Relaxed structures from a DFT study of interstitial H in amorphous In-Ga-Zn oxide (In:Ga:Zn = 1:1:2)

They can include metastable forms and reference structures, such as a clean host or a free molecule. Learned potentials proposed many of the starting structures, and made any amorphous part.

A periodic cell (Ga18HIn18O90Zn36, charge +1), relaxed in r2SCAN:
163
Lattice="12.801 0 0 0 12.801 0 0 0 12.801" pbc="T T T"
O 10.6 6.225 0.081
In 4.101 8.557 0.103
O 1.978 3.791 0.172
Zn 1.397 7.338 0.272
O 3.725 0.524 0.373
O 8.916 11.584 0.424
O 8.863 2.11 0.524
Zn 3.545 4.88 0.575
O 10.315 8.898 0.572
O 6.093 2.518 0.732
O 5.418 10.231 0.661
O 2.193 9.208 0.795
Zn 5.535 0.65 1.012
O 7.597 4.97 0.962
Zn 11.847 5.182 1.111
O 11.074 0.348 1.264
O 0.134 11.017 1.344
O 12.098 3.35 1.377
Ga 7.657 3.203 1.505
Zn 1.223 2.793 1.629
O 0.432 6.431 1.588
Zn 9.605 7.346 1.596
O 7.686 7.778 1.7
O 0.97 0.87 1.843
Zn 11.308 9.954 1.752
Ga 2.766 0.533 1.937
In 10.496 2.171 1.992
O 4.876 7.877 1.991
O 4.68 4.809 2.146
Zn 6.332 9.516 2.209
In 6.294 6.191 2.281
Zn 8.91 11.656 2.312
Ga 12.404 12.564 2.503
O 3.097 2.256 2.589
O 3.016 11.601 2.551
In 1.574 10.072 2.722
O 8.999 3.316 2.827
O 5.5 0.035 2.905
O 10.676 6.321 2.871
Ga 12.408 7.044 3.105
O 12.457 8.909 3.076
O 7.79 10.338 3.166
O 10.725 11.333 3.175
Ga 4.381 3.356 3.254
O 8.374 0.437 3.457
O 11.477 1.18 3.715
Ga 4.235 8.332 3.692
Ga 4.385 11.587 3.796
O 6.117 2.733 3.857
O 7.559 5.53 3.931
O 5.167 9.925 3.921
Ga 6.665 0.918 4.03
O 0.525 11.616 4.008
In 9.649 4.856 4.079
O 2.48 8.676 4.063
O 5.064 6.898 4.437
O 11.621 3.961 4.596
O 0.382 6.435 4.625
In 10.017 0.061 4.733
In 11.839 10.195 4.715
O 3.533 4.009 4.811
Ga 8.15 9.786 4.792
Ga 12.314 2.305 4.93
O 9.934 9.199 4.894
O 1.275 1.792 5.101
Zn 6.961 3.937 5.168
Zn 6.772 6.683 5.278
O 3.454 12.203 5.26
Zn 1.566 12.601 5.402
Zn 4.259 5.573 5.645
O 6.163 0.357 5.752
O 8.774 3.694 5.831
O 10.152 6.177 5.805
In 1.512 7.74 5.752
O 7.707 8.229 5.822
Ga 2.426 3.005 5.891
In 12.26 5.278 6.119
Ga 9.6 7.853 6.071
O 11.016 11.58 6.089
O 0.16 9.239 6.173
O 8.951 0.634 6.397
O 11.562 1.771 6.537
O 6.088 5.251 6.494
O 7.924 10.72 6.477
Zn 4.333 0.393 6.607
O 3.078 6.683 6.698
Zn 9.698 2.345 6.935
O 1.19 3.989 6.928
Ga 7.453 12.547 6.878
O 3.623 2.209 7.037
Zn 9.381 4.957 7.184
Zn 9.853 10.522 7.277
O 0.357 6.69 7.439
Zn 6.85 9.296 7.404
O 0.999 12.269 7.401
Zn 0.87 10.385 7.529
Zn 11.834 12.793 7.474
O 11.179 4.372 7.737
O 10.066 8.553 7.71
Zn 12.62 2.859 7.969
Zn 3.732 7.912 8.009
Zn 1.849 5.458 8.14
Zn 6.559 5.973 8.234
Zn 11.932 7.913 8.24
O 2.446 9.464 8.243
O 5.118 9.344 8.287
O 4.26 12.736 8.486
O 8.389 5.449 8.702
O 7.298 7.96 8.728
O 7.383 12.51 8.7
O 10.452 11.602 8.769
O 9.399 2.149 8.873
O 12.332 1.108 9.067
In 3.725 2.29 9.068
O 12.664 9.538 9.092
Zn 9.144 0.201 9.314
In 3.76 10.809 9.259
Zn 1.139 0.054 9.408
O 2.53 6.79 9.417
Zn 8.5 3.682 9.618
Zn 11.441 5.104 9.6
O 5.207 6.326 9.61
In 9.14 7.526 9.563
Zn 5.87 0.225 9.728
O 2.836 4.17 9.687
O 12.756 3.716 9.825
O 11.154 6.937 9.859
In 1.665 8.554 10.027
Ga 11.302 10.465 9.957
In 5.777 8.448 10.167
O 2.336 1.368 10.343
O 5.361 2.009 10.326
In 11.066 2.236 10.347
Ga 3.612 5.705 10.577
O 10.081 9.249 10.636
O 2.008 11.443 10.63
O 10.144 4.071 10.785
O 3.701 9.092 10.781
O 4.942 11.668 10.828
O 9.822 0.569 11.147
In 1.436 3.124 11.132
O 7.326 4.009 11.116
Zn 6.339 5.769 11.283
O 8.195 6.816 11.331
O 7.272 9.743 11.376
O 12.074 11.308 11.376
Zn 3.301 12.769 11.461
O 0.391 8.426 11.7
Ga 5.834 3.062 11.761
O 4.731 4.571 11.771
Zn 11.242 7.814 11.779
O 12.476 1.845 11.941
O 5.706 7.481 12.055
Zn 9.216 10.064 12.149
Ga 6.202 11.11 12.085
In 9.011 5.068 12.197
Zn 11.488 0.034 12.279
O 6.777 0.076 12.308
O 3.006 6.542 12.272
In 0.967 10.474 12.296
Ga 8.577 0.471 12.535
Zn 7.433 8.127 12.641
H 12.265 2.374 12.758

A periodic cell (Ga18HIn18O90Zn36, charge +1), relaxed in HSE06:
163
Lattice="12.801 0 0 0 12.801 0 0 0 12.801" pbc="T T T"
O 10.591 6.216 0.073
In 4.104 8.552 0.103
O 1.984 3.776 0.155
Zn 1.406 7.346 0.274
O 3.732 0.518 0.384
O 8.963 11.584 0.44
O 8.89 2.086 0.53
Zn 3.553 4.864 0.567
O 10.316 8.893 0.575
O 6.128 2.513 0.713
O 5.423 10.203 0.653
O 2.202 9.215 0.786
O 7.621 4.963 0.945
Zn 5.54 0.656 1.022
Zn 11.842 5.19 1.117
O 11.105 0.356 1.27
O 0.143 11.013 1.339
O 12.095 3.354 1.369
Ga 7.694 3.198 1.471
Zn 1.222 2.795 1.619
O 0.419 6.448 1.583
Zn 9.6 7.337 1.586
O 7.675 7.751 1.688
O 0.982 0.875 1.848
Zn 11.305 9.967 1.752
Ga 2.774 0.541 1.942
In 10.518 2.168 1.988
O 4.877 7.853 1.982
O 4.692 4.796 2.149
Zn 6.316 9.501 2.221
In 6.302 6.168 2.267
Zn 8.878 11.64 2.33
Ga 12.421 12.569 2.5
O 3.106 2.261 2.593
O 2.999 11.61 2.563
In 1.57 10.075 2.711
O 9.017 3.313 2.809
O 5.488 0.034 2.921
O 10.671 6.313 2.868
Ga 12.395 7.053 3.099
O 12.447 8.915 3.078
O 7.782 10.302 3.183
O 10.709 11.331 3.18
Ga 4.378 3.358 3.276
O 8.35 0.414 3.482
O 11.47 1.186 3.722
Ga 4.221 8.322 3.67
Ga 4.368 11.586 3.801
O 6.091 2.72 3.905
O 7.556 5.521 3.919
O 5.134 9.92 3.904
O 2.466 8.663 4.024
O 0.518 11.622 3.994
Ga 6.646 0.912 4.051
In 9.646 4.847 4.075
O 5.051 6.91 4.44
O 11.616 3.962 4.607
O 0.365 6.437 4.615
In 10.017 0.056 4.718
In 11.841 10.208 4.707
O 3.526 4.011 4.83
Ga 8.161 9.781 4.809
Ga 12.306 2.306 4.938
O 9.943 9.212 4.927
O 1.266 1.802 5.117
Zn 6.958 3.941 5.18
Zn 6.766 6.686 5.252
O 3.45 12.205 5.267
Zn 1.563 12.606 5.401
Zn 4.249 5.591 5.647
In 1.496 7.743 5.714
O 6.163 0.35 5.774
O 8.775 3.695 5.831
O 10.145 6.18 5.789
O 7.713 8.221 5.822
Ga 2.421 3.009 5.908
In 12.256 5.283 6.111
Ga 9.6 7.85 6.077
O 0.205 9.274 6.132
O 11.019 11.589 6.075
O 8.956 0.622 6.379
O 11.562 1.781 6.543
O 6.083 5.269 6.489
O 7.924 10.713 6.484
Zn 4.33 0.39 6.622
O 3.057 6.719 6.68
Zn 9.69 2.331 6.928
O 1.188 4.003 6.929
Ga 7.465 12.543 6.878
O 3.605 2.207 7.065
Zn 9.391 4.961 7.173
Zn 9.872 10.52 7.266
O 0.338 6.706 7.412
Zn 6.851 9.29 7.411
O 0.99 12.263 7.408
Zn 11.839 0.002 7.472
Zn 0.879 10.375 7.536
O 11.186 4.393 7.734
O 10.065 8.543 7.713
Zn 12.611 2.876 7.975
Zn 3.711 7.937 8
Zn 1.835 5.496 8.119
Zn 6.564 5.969 8.233
Zn 11.923 7.898 8.27
O 5.12 9.341 8.302
O 2.454 9.488 8.28
O 4.251 12.711 8.494
O 8.392 5.445 8.691
O 7.3 7.963 8.741
O 7.393 12.527 8.695
O 10.466 11.593 8.766
O 9.41 2.148 8.871
O 12.336 1.121 9.073
In 3.728 2.323 9.082
O 12.669 9.525 9.096
Zn 9.158 0.197 9.312
In 3.77 10.807 9.287
Zn 1.155 0.07 9.398
O 2.525 6.799 9.416
Zn 8.505 3.681 9.611
Zn 11.42 5.094 9.607
O 5.203 6.321 9.606
In 9.135 7.538 9.569
Zn 5.86 0.224 9.703
O 2.834 4.178 9.699
O 12.75 3.72 9.839
O 11.132 6.929 9.869
In 1.68 8.559 10.038
Ga 11.312 10.46 9.957
In 5.772 8.437 10.162
O 2.345 1.387 10.338
O 5.364 2.014 10.315
In 11.067 2.232 10.347
Ga 3.608 5.711 10.576
O 10.085 9.252 10.632
O 2.015 11.453 10.659
O 10.138 4.054 10.792
O 3.708 9.092 10.788
O 4.956 11.674 10.833
O 9.824 0.569 11.148
In 1.431 3.129 11.124
O 7.328 4.008 11.108
Zn 6.333 5.763 11.267
O 8.188 6.814 11.319
O 7.276 9.738 11.389
O 12.076 11.298 11.381
Zn 3.31 12.786 11.463
O 0.405 8.434 11.694
Ga 5.843 3.064 11.752
O 4.736 4.565 11.764
Zn 11.242 7.82 11.784
O 12.469 1.855 11.936
O 5.691 7.478 12.034
Ga 6.2 11.098 12.088
In 9.009 5.081 12.172
Zn 9.22 10.061 12.152
Zn 11.491 0.033 12.278
O 3.007 6.536 12.268
In 0.969 10.476 12.295
O 6.796 0.042 12.351
Ga 8.591 0.454 12.544
Zn 7.412 8.112 12.635
H 12.261 2.379 12.749
